Simulation summary

PET-OMAD-S (machine-learned potential) gives Mg3STe2 (P3m1) an E_form of -0.98 eV/atom.
GW (G₀W₀@r2SCAN) gives Ba2Bi2O7 (#12) (-3.6% biaxial strain in the (010) plane) a calculated VBM–CBM gap of 2.95 eV.
rev-vdW-DF2 predicts that KAg3ZrSe2S2 (#35) (+3% biaxial strain in the (001) plane) has a calculated VBM–CBM gap of 0.98 eV.
hybrid DFT (HSE06) predicts that Ag2Li2TiS4 (#121) (-1% uniaxial strain along [001]) has a calculated min. direct gap of 3.233 eV and a median of the optical transition energies of 5.909 eV.
PET-OMat-S (machine-learned potential) gives FePd3Ni4 (#71) (remark: without LO-TO splitting) a maximum zone-center phonon frequency (no LO-TO splitting) of 246 cm-1.
SevenNet-0 (machine-learned potential) gives Ba2SrCaP2O (#71) an average volume per atom of 27.3 Å3/atom.
PET-OMat-S (machine-learned potential) predicts that Ga4N2PAs (#156) (P3m1 order with 10% unlike pairs) has an E_form of -0.16 eV/atom.
DD-RSH-CAM gives zinc hexafluorotitanate (#163) a calculated VBM–CBM gap of 10.38 eV.
DFT (PBEsol) predicts that In5BSb6 (#21) has a calculated VBM–CBM gap of 0.00 eV.
SCAN predicts that L10 PtNi (#123) (remark: doubtful) has an average volume per atom of 12.8 Å3/atom.
MACE-MPA-0 (machine-learned potential) predicts that ScAlTa2O8 (#3) has an E_form of -3.21 eV/atom.
evGW@r2SCAN predicts that Cu2HgSiSSe3 (#8) has a calculated min. direct gap of 0.565 eV.
rev-vdW-DF2 gives Nb2Sn3SSe9 (#156) (+4.5% biaxial strain in the (0001) plane, other dimensions held) a density of electronic states g(E) within roughly 0.4 eV on either side of the Fermi level of 0.398 states/eV per atom, an energy relative to the unstrained structure of 39.08 meV/atom and an average in-plane stress (tensile positive) of 5.269 GPa.
hybrid DFT (HSE06) predicts that Ba3AlO4F (#140) has a calculated min. direct gap of 5.520 eV.
DFT (r2SCAN) gives H4PbNCl3 (R3) an E_form of -0.88 eV/atom.
DFT (r2SCAN) gives TiMo5 (#65) a θD^el of 455.4 K.
DFT (r2SCAN) predicts that TiNiAl4 (#2) has a theoretical density of 3.929 g/cm³, an average distance from each atom to its closest neighbor of 2.436 Å, an a-axis lattice constant of 7.421 Å, a b lattice parameter of 7.672 Å and a unit-cell edge length c of 7.690 Å.
hybrid DFT (HSE06) gives Cs3VTe4 (I-43m) an average volume per atom of 48.5 Å3/atom.
DFT (PBEsol) predicts that Ag2ZnAl2S5 (#8) has a hole effective mass (harmonic mean over directions) of 0.696 mₑ.
DFT (PBEsol) gives Cd2ZnS2Se (P3m1) (at 1.5 GPa) a lowest optical phonon frequency at Γ (imaginary shown as negative) of 33.05 cm-1.
DFT (PBEsol) gives Pb4ZnS5 (#79) an E_form of -0.52 eV/atom.
PET-OMat-S+D3(BJ) (machine-learned potential) predicts that ruthenium tetroxide (#15) (-2% biaxial strain in the (001) plane) has an energy relative to the unstrained structure of 1.285 meV/atom and an average in-plane stress (tensile positive) of -0.726 GPa.
DFT (PBEsol) predicts that strontium trisulfide (#113) has a calculated min. direct gap of 1.424 eV.
DFT (r2SCAN) gives CsY2H7 (Cmmm) a calculated min. direct gap of 2.790 eV.